G0W0@ωB97X-D3(BJ)//ωB97X-D3(BJ) gives gaseous SnCl2(NMe2) (name: dichloro(dimethylamido)tin) (remark: not checked against measurements) an IE of occupied level 13, numbered from the top with degenerate levels merged of 15.1 eV, an IE of occupied level 14, numbered from the top with degenerate levels merged of 15.4 eV, an IE of occupied level 15, numbered from the top with degenerate levels merged of 16.5 eV, an IE of occupied level 16, numbered from the top with degenerate levels merged of 16.6 eV, an IE of occupied level 17, numbered from the top with degenerate levels merged of 16.9 eV and an IE of occupied level 18, numbered from the top with degenerate levels merged of 17.5 eV. G0W0@ωB97X-D3(BJ)//ωB97X-D3(BJ) predicts that gaseous TaCl4(dmp) (name: tetrachloro(3-dimethylaminopropyl)tantalum) (remark: not checked against measurements) has an IE of occupied level 13, numbered from the top with degenerate levels merged of 13.8 eV, an IE of occupied level 14, numbered from the top with degenerate levels merged of 14.1 eV, an IE of occupied level 15, numbered from the top with degenerate levels merged of 14.9 eV, an IE of occupied level 16, numbered from the top with degenerate levels merged of 15.7 eV, an IE of occupied level 17, numbered from the top with degenerate levels merged of 16.3 eV and an IE of occupied level 18, numbered from the top with degenerate levels merged of 17.3 eV. G0W0@ωB97X-D3(BJ)//ωB97X-D3(BJ) gives gaseous MoCl2(NCMe) (name: (acetonitrile)dichloromolybdenum) (remark: not checked against measurements) an IE of occupied level 13, numbered from the top with degenerate levels merged of 16.0 eV, an IE of occupied level 14, numbered from the top with degenerate levels merged of 17.7 eV, an IE of occupied level 15, numbered from the top with degenerate levels merged of 24.5 eV, an IE of occupied level 16, numbered from the top with degenerate levels merged of 24.5 eV and an IE of occupied level 17, numbered from the top with degenerate levels merged of 28.4 eV. G0W0@ωB97X-D3(BJ)//ωB97X-D3(BJ) predicts that gaseous Ge(OAc)2 (name: bis(acetato)germanium) has an IE of occupied level 13, numbered from the top with degenerate levels merged of 18.6 eV and an IE of occupied level 14, numbered from the top with degenerate levels merged of 19.5 eV.